low-density amorphous InGaZnO4 (5.53 g/cm³), Zn atom (bonded to 4 O; 3.06 Å from the defect) at an O vacancy holding one H (charge +1; as H on metal; the missing O was bonded to 1 Ga and 2 Zn; nearest metals Ga at 1.7 Å, Zn at 1.8 Å, Zn at 2.4 Å, Zn at 3.3 Å and Zn at 3.4 Å) by DFT (r2SCAN) (remark: such values missed their lab check; a learned potential made the glass) → quadrupole coupling C_Q of ⁶⁷Zn 18.0 MHz, field-gradient asymmetry η 0.68